Calculated properties

Cs4BaI6 (R-3c)
functional: r2SCAN
magnetic moment: 0.0 Bohr magnetons per atom

Lu2Fe3Ru (P63/mmc), double counting: fixed, kelvin: 600
functional: PBEsol+DMFT at 600 K with a fixed double counting, paramagnetic
charge gap of the paramagnetic DMFT solution: 0.0 eV
mass renormalisation factor within DMFT: 2.20
Sommerfeld parameter γ per f.u. in dynamical mean-field theory (DMFT): 62.8 mJ/(mol K²)
largest persistent on-site moment along one axis in the paramagnetic DMFT solution: 1.00 Bohr magnetons
largest instantaneous local magnetic moment along one axis from DMFT: 2.06 Bohr magnetons

(110) AuTlS₂ surface (P4/mbm)
functional: r2SCAN
γ_surf: 0.2 J m-2

CuAgK₄SiF₁₂ (I4₁md)
functional: r²SCAN+U+rVV10
magnetic moment: 0.0 Bohr magnetons per atom

Zn3TeSe2 (Imm2)
functional: HSE06
computed minimum vertical gap between the valence and conduction bands: 2.12 eV

AlScSiO₅ (Pnma)
functional: r2SCAN
average volume per atom: 12 Å³/atom

BaGe₂VO₆ (C2/c)
functional: r²SCAN+U
modulus of rigidity: 49 GPa
Young's modulus E: 127 GPa

Ir₂Ag₂O₅ (R-3m)
functional: r2SCAN
site magnetic moment (max.): 0.42 Bohr magnetons
volume magnetization μ0M: 0.18 T
magnitude of the spin polarization at the Fermi level: 54 %
min(E_non-FM) − EFM: 5 meV per magnetic atom

HfNiBi₂O₆ (Pc)
functional: r²SCAN+U+rVV10
average volume per atom: 13 Å³/atom

BeCoW (Imma)
functional: r2SCAN
B0: 241 GPa

Ca₃Sr₂O₅ (R-3m)
functional: r2SCAN
magnetic moment: 0.0 Bohr magnetons per atom

Au₄S (Pm)
functional: r²SCAN+rVV10
magnetic moment: 0.0 Bohr magnetons per atom